DFT results

Zr substituting for Zn (ZrZn) in ZnTe (sublattice concentration 1/16) was studied in DFT (r2SCAN), where its substitutional energy equals 1.06 eV.
Within DFT (r2SCAN), Zr substituting for Hf (ZrHf) in AlB2-type HfB2 (sublattice concentration 1/8) is found to have a substitutional energy of 0.02 eV.
Ni substituting for Pd (NiPd) (site 2 of 3) in Ba2Pd4SnSb3 (C222) (sublattice concentration 1/12) was studied in DFT (r2SCAN), where its substitutional energy equals 0.79 eV.
Within DFT (PBEsol), Nb substituting for Fe (NbFe) (8-fold site) in Fe5Si3 (P6_3/mcm) (sublattice concentration 1/20) is found to have a substitutional energy of 1.89 eV.
Within DFT (r2SCAN), Cl substituting for F (ClF) (site 1 of 3) in NiBiF5 (C2/c) (sublattice concentration 1/20) (remark: not the ground state) is found to have a substitutional energy of 2.25 eV.
Hg substituting for Zn in BaZnP2O7 (P-1) (1 in 4) was studied in optPBE-vdW (remark: doubtful: it includes the strain energy of another functional's geometry), where its substitutional energy equals 2.90 eV.
Li substituting for Ga in V6IrGa (Pm-3) (1 in 4) was studied in hybrid DFT (HSE06), where its substitutional energy equals 2.73 eV.
La substituting for Ba (LaBa) in ordered Ba0.5Sr0.5Ge (Pmc2_1) (sublattice concentration 1/8) was studied in hybrid DFT (HSE06), where its substitutional energy equals -0.32 eV.
B substituting for Ga (BGa) in hexagonal GaP (sublattice concentration 1/18) was studied in r2SCAN+rVV10, where its substitutional energy equals 1.20 eV.
Within DFT (r2SCAN), Zn substituting for Ga (ZnGa) (site 2 of 2) in In4Ga3Sb7 (I-4m2) (sublattice concentration 1/6) is found to have a substitutional energy of 0.47 eV.
Within optB86b-vdW, Ge substituting for P (GeP) (next to 1 Al and 3 Ga) in Ga2Al3N3P2 (R3m) (sublattice concentration 1/8) (remark: doubtful: it includes the strain energy of another functional's geometry) is found to have a substitutional energy of 1.45 eV.
In substituting for Al (4-fold site) in Ca2Al2O5 (Fmmm) (1 in 8) was studied in DFT (r2SCAN), where its substitutional energy equals 4.56 eV.
Within r2SCAN-L, Ni substituting for Ge (NiGe) in A15 Mo3Ge (sublattice concentration 1/8) (remark: doubtful: it includes the strain energy of another functional's geometry) is found to have a substitutional energy of 0.33 eV.
Fe substituting for Cu (FeCu) in NiCu2Sn4 (R-3m) (sublattice concentration 1/8) was studied in DFT (PBEsol), where its substitutional energy equals 0.21 eV.
Within TM, Pt substituting for Pd (PtPd) (site 2 of 3) in La2Pd4AuSb3 (C222) (sublattice concentration 1/12) (remark: doubtful: it includes the strain energy of another functional's geometry) is found to have a substitutional energy of 0.10 eV.
Within WC, Bi substituting for Se (BiSe) in ordered Mg0.5Cd0.5Se (P-4m2) (sublattice concentration 1/16) (remark: doubtful: it includes the strain energy of another functional's geometry) is found to have a substitutional energy of 3.33 eV.
Na substituting for Sr (NaSr) in Sr2OsO6 (P-3) (sublattice concentration 1/6) was studied in DFT (r2SCAN), where its substitutional energy equals 5.12 eV.
Within rVV10, As substituting for Se in TaMoS3Se (R3m) (1 in 4) is found to have a substitutional energy of 1.39 eV.
Within DFT (r2SCAN), Pb substituting for Bi (site 2 of 2) in SrBiO3 (C2/c) (1 in 8) is found to have a substitutional energy of 0.55 eV.
Within PBEsol+D3(BJ), Ge substituting for In (GeIn) (next to 4 As) in ordered InP0.5As0.5 (Pmn2_1) (sublattice concentration 1/16) (remark: doubtful: it includes the strain energy of another functional's geometry) is found to have a substitutional energy of 0.79 eV.
Vanadium substituting for Ta (site 2 of 2) in Ta2WMoN4 (P2/m) (sublattice concentration 1/8) was studied in DFT (r2SCAN), where its substitutional energy equals -0.10 eV.
Within DFT (r2SCAN), S substituting for Cl (site 2 of 3) in La4InCl5 (P-1) (1 in 20) is found to have a substitutional energy of -0.67 eV.
Within DFT (r2SCAN), Cd substituting for Y in fergusonite YNbO4 (C2/c) (1 in 4) is found to have a substitutional energy of 9.39 eV.
Mo substituting for vanadium (Mo_V) in γ-VH2 (Fm-3m) (sublattice concentration 1/16) was studied in TM (remark: doubtful: it includes the strain energy of another functional's geometry), where its substitutional energy equals 0.87 eV.